Simulation summary

Cl replacing one Se atom in isolated 1L puckered SnSe
functional: HSE06
remark: a shallow level, mostly set by the cell's size; depends on the cell's size; one charge is never the lowest in HSE06 (negative U); such values missed their lab check
transition level above valence band (+1/0): 1.32 eV
transition level below conduction band (+1/0): 0.28 eV
transition level relative to the vacuum level (+1/0): -3.45 eV

the aqueous oxidation of the Si-Si bond of SiH(SiH3)2-SiH3 (a cluster model of silicon) by H2SO5, 3 further explicit waters, etchant at 1 mol/L, its parts already together, one-step oxidation
functional: ωB97M-V/C-PCM//B3LYP-D4
remark: this method missed its lab check; the change with temperature is unreliable; probably too high, as this functional overestimates saddles with a long O-O bond
log10 of the Eyring rate per bond in s⁻¹ (80 °C, 1 mol/L of preassociated etchant): -9.8
log10 of the Eyring rate per bond in s⁻¹ (130 °C, 1 mol/L of preassociated etchant): -8.1

loss of neutral C2H4 from gas-phase Ir(C2H4)⁻ to give Ir⁻
functional: ωB97M-V//ωB97X-D3(BJ)
remark: not checked against measurements; unsure, as CCSD(T) disagrees; a ground state's spin is unsure; spin-contaminated
dissociation energy at 0 K: 0.99 eV

gaseous Ir(C2H4)⁻, anion of: (ethylene)iridium
functional: ωB97M-V//ωB97X-D3(BJ)
remark: a ground state's spin is unsure; spin-contaminated
ground-state spin multiplicity: 1

amorphous multicomponent oxide with In, Ga and Zn cations in a mole ratio of 4:1:1, In atom (bonded to 5 O at 2.05 to 2.30 Å), no defects, quench #1
functional: r2SCAN
remark: such values missed their lab check, which had only other elements; a learned potential made the glass
quadrupole coupling C_Q of ¹¹⁵In: 113 MHz
field-gradient asymmetry η: 0.29

Se vacancy with added H near the interface of amorphous HfO2 on monolayer WSe2, located in the single layer of WSe2, 1.6 Å off interface #1
functional: HSE06+D3(BJ)
remark: one site in one model; not checked against measurements
binding energy (positive if bound) relative to interstitial H 0.3 Å into the monolayer WSe2 (Fermi level at mid-gap of monolayer WSe2): -0.14 eV
binding energy (positive if bound) relative to interstitial H 0.3 Å into the monolayer WSe2 (Fermi level at the CBM of monolayer WSe2): 0.39 eV

Zr4Al3 (space group No. 191), aluminum interstitial
functional: r2SCAN + dilute-defect thermodynamics
remark: not checked against measurements; a host atom left its site as it relaxed
effective formation energy at low temperature (stoichiometric crystal): 4.31 eV

aqueous cleavage of the In-O bond of In(OH)2(H2O)-OZn(OH)(H2O)2 (a cluster model of an oxide of In, Ga, Zn or Sn, such as IGZO or ITO) by water, extra explicit H2O: 3, medium: pure water, reaction: hydrolysis
functional: r2SCAN-D4/SMD//B3LYP-D4
remark: this method missed its lab check; the metal has fewer neighbors than in many solids, so may react far more easily than its film; the metal may hold too few waters; ωB97M-V's barriers on metals are below measured ones; forms with a further bridge, which can be much lower, were left out
Gibbs energy barrier at 25 °C (largest rise from the reactants or any minimum reached first): 42.4 kJ/mol
log10 of the Eyring rate per bond in s⁻¹ (25 °C, in pure water): 5.4

atomic C on the Pd(111) surface, 1.7 C atoms/nm², most stable site
functional: RPBE on rescaled rev-vdW-DF2 geometries
remark: the same calculation in rev-vdW-DF2 missed its lab check on pure metals
adsorption energy (C taken from gaseous CH4 minus 2 H2, negative if exothermic): 2.11 eV

B2 MgHg, after r2SCAN structural relaxation
functional: r2SCAN with spin–orbit coupling
mean Fermi velocity: 14.6 ×10⁵ m/s

OH-terminated m-HfO2(-111) (terminal OH: 2.3 nm⁻², bridging OH: 2.3 nm⁻²), C atom (bonded to 2 N, and to Hf of the surface) of intact adsorbed 1,3-dimethylimidazol-2-ylidene, adsorption density 0.76 nm⁻²
functional: r2SCAN+rVV10
bond length C-N: 1.37 Å
bond length C-Hf (to the surface): 2.49 Å
height above the adsorbate-free surface's top heavy atom: 0.9 Å

gas-phase reaction Mg(acac)2(PMe3) → Mg(acac)2 + PMe3, acac: acetylacetonato
functional: CCSD(T)//PBE0-D3(BJ)
remark: not checked against measurements
bond dissociation enthalpy at 298 K: 36.4 kJ/mol

gas-phase dissociative ionization e⁻ + WCl5(NEtMe) → WCl5 + NEtMe⁺ (rearranged) + 2 e⁻
functional: PBE0-D3(BJ)//ωB97X-D3(BJ)
remark: not checked against measurements
thermochemical threshold energy at 0 K: 7.37 eV

low-density non-crystalline InGaZnO4 (mass density 4.75 g/cm³), In atom (bonded to 5 O; 3.33 Å from the defect) at interstitial H (charge -1; as a hydroxyl; nearest metals Ga at 2.5 Å, Zn at 2.5 Å, Ga at 2.9 Å, Zn at 2.9 Å and Zn at 3.2 Å)
functional: HSE06 on r2SCAN geometries
remark: such values missed their lab check, which had only other elements; a learned potential made the glass; metals trap two of the electrons, and in HSE06 such forms are almost never as stable as charge +1; includes a lasting rearrangement of the glass
quadrupole coupling C_Q of ¹¹⁵In: 386 MHz

ZrCuSn (space group Pnma), r2SCAN structure, axes b < a < c
functional: LAK + Boltzmann transport with a constant mean free path
remark: not checked against measurements
transverse orbital magnetoresistance Δρ/ρ (averaged over three axes, with field times mean free path at 100 T nm): 1.3 %
transverse orbital magnetoresistance Δρ/ρ (averaged over three axes, with field times mean free path at 1000 T nm): 40 %
longitudinal orbital magnetoresistance Δρ/ρ (averaged over three axes, with field times mean free path at 100 T nm): 0.72 %
longitudinal orbital magnetoresistance Δρ/ρ (averaged over three axes, with field times mean free path at 1000 T nm): 21 %

quartz (SiO2) (space group No. 154), copper in an interstitial position, M_tot = 1 μ_B at q = 0, M_tot = 0 μ_B at q = -1, metastable state at q = 0
functional: DD-r2SCAN
remark: one charge is never the lowest (negative U); such values missed their lab check
relaxation energy (charge 0, from the geometry of charge -1): 1.17 eV
Huang Rhys factor (charge 0, from the geometry of charge -1): 38
effective phonon energy (charge 0, along the 0/-1 configuration coordinate): 24 meV
relaxation energy (charge -1, from the geometry of charge 0): 1.34 eV
Huang Rhys factor (charge -1, from the geometry of charge 0): 44
effective phonon energy (charge -1, along the 0/-1 configuration coordinate): 24 meV

the aqueous conversion of [Co(C3H10N2)(H2O)4]²⁺ (octahedral, quartet, ligand bound by 2 amine N) to [Co(C3H10N2)(H2O)3]²⁺ (trigonal bipyramidal, quartet, ligand bound by 2 amine N), balanced by liquid water; ligand, in any protonation state: 1,3-diaminopropane
functional: PBE0-D3(BJ)/SMD//B3LYP-D4 with no outer waters
remark: not checked against measurements
standard Gibbs energy change at 25 °C: 7.5 kJ/mol

a-Rh80C20, generated by melt quenching
functional: PBEsol
remark: some light atoms bonded to each other; not fully relaxed; a learned potential made the glass
typical distance from C to the nearest C: 3.16 Å
typical distance from C to the nearest Rh: 1.96 Å
typical distance from Rh to the nearest Rh: 2.59 Å

Ir (space group Fm-3m), Sc on Ir's site at the top of the slip by 1/6[11-2] on (111)
functional: r2SCAN
remark: not checked against measurements
segregation energy (on the site nearest the fault plane, negative if bound): -0.179 eV
change in the fault energy per 1% of sites (estimated for a dilute random solution): -13.0 mJ/m²

diamond cubic Si, germanium in an interstitial position, M_tot = 1 μ_B at q = +1, M_tot = 0 μ_B at q = 0, metastable state at q = 0
functional: r2SCAN
remark: one charge is never the lowest (negative U); from an extrapolated curve; such values missed their lab check
relaxation energy (charge 0, from the geometry of charge +1): 0.20 eV

the reaction Co(tmeda)Cl2* + Si* → Co(tmeda)Cl* + SiCl* on Si-terminated CoSi2(111), tmeda: tetramethylethylenediamine
functional: r2SCAN+rVV10//rev-vdW-DF2
remark: this method puts whole depositions too far uphill
reaction energy (each species adsorbed separately): -0.90 eV

freestanding (101)-oriented Hf0.5Zr0.5O2 thin film 8 cation layers thick, cut from the ferroelectric orthorhombic Pca2_1 phase, polar axis along c, alternating Hf and Zr planes, 4 H2O adsorbed on each surface and 1 H⁺ transferred from the positive to the negative surface per 37 Å² cell
functional: one-shot HSE06 on r2SCAN+rVV10 orbitals and geometries
remark: not checked against measurements; some molecules are loosely bound and turn easily; sensitive to the arrangement of H; the k-mesh can miss a band edge
electron affinity (from the bulk band edge, polarization's positive face): 1.32 eV
electron affinity (from the bulk band edge, polarization's negative face): -0.01 eV

H-covered Ge(001)-2×1, reaction H* + H* → H2(g) (recombinative desorption; both atoms leave one Ge atom) with both atoms from the first of two neighbouring top atoms that aren't dimerised (GeH-H and SnH-H), 2.56 nm² cell
functional: RPBE//r2SCAN+rVV10
remark: not checked against measurements; includes a rearrangement after desorption
desorption energy of the gaseous product: -0.48 eV

non-crystalline Ga-Zn oxide of metal composition Ga:Zn = 1:5, O atom (bonded to 1 Ga and 3 Zn; 3.35 Å from the defect) at an O vacancy holding one H (charge +1; as H on metal; the missing O was bonded to 4 Zn; nearest metals Zn at 1.7 Å, Zn at 2.1 Å, Zn at 2.7 Å, Zn at 2.7 Å and Ga at 3.2 Å)
functional: r2SCAN
remark: not checked against measurements; a learned potential made the glass; without the cell's charged background, about 0.2 eV higher per unit of positive charge; with the core hole its sign may differ
initial-state O 1s binding-energy shift (relative to its element's mean in the defect-free film): -0.18 eV
initial-state O 1s binding-energy shift (relative to the same atom without the defect): -0.02 eV